r2SCAN meta-GGA predicts that Sc₂Ni₂Cu (P4/mbm) has an intensity reflection coefficient at 450 nm of 56 %, an intensity reflection coefficient at 550 nm of 58 %, an intensity reflection coefficient at 633 nm of 60 % and an intensity reflection coefficient at 650 nm of 60 %.
r2SCAN meta-GGA predicts that W₃PdB₃ (Cmcm) has an intensity reflection coefficient at 450 nm of 54 %, an intensity reflection coefficient at 550 nm of 56 %, an intensity reflection coefficient at 633 nm of 55 % and an intensity reflection coefficient at 650 nm of 55 %.
r2SCAN meta-GGA gives Cu6Ag (Immm) an intensity reflection coefficient at 450 nm of 58 %, an intensity reflection coefficient at 550 nm of 68 %, an intensity reflection coefficient at 633 nm of 73 % and an intensity reflection coefficient at 650 nm of 75 %.
r2SCAN meta-GGA gives Y3CuGa3Sn2 (P-62m) an intensity reflection coefficient at 450 nm of 57 %, an intensity reflection coefficient at 550 nm of 58 %, an intensity reflection coefficient at 633 nm of 53 % and an intensity reflection coefficient at 650 nm of 53 %.
r2SCAN+rVV10 gives SrLaRh (P3m1) an intensity reflection coefficient at 450 nm of 44 %, an intensity reflection coefficient at 550 nm of 45 %, an intensity reflection coefficient at 633 nm of 47 % and an intensity reflection coefficient at 650 nm of 48 %.
r2SCAN meta-GGA gives LaRhSi (P2₁3) an intensity reflection coefficient at 450 nm of 45 %, an intensity reflection coefficient at 550 nm of 52 %, an intensity reflection coefficient at 633 nm of 57 % and an intensity reflection coefficient at 650 nm of 57 %.
r2SCAN meta-GGA gives La2PtAg (P21/m) an intensity reflection coefficient at 450 nm of 41 %, an intensity reflection coefficient at 550 nm of 46 %, an intensity reflection coefficient at 633 nm of 54 % and an intensity reflection coefficient at 650 nm of 55 %.
r2SCAN meta-GGA predicts that Zr₆PdAl₂ (P6̄2m) has an intensity reflection coefficient at 450 nm of 57 %, an intensity reflection coefficient at 550 nm of 54 %, an intensity reflection coefficient at 633 nm of 56 % and an intensity reflection coefficient at 650 nm of 56 %.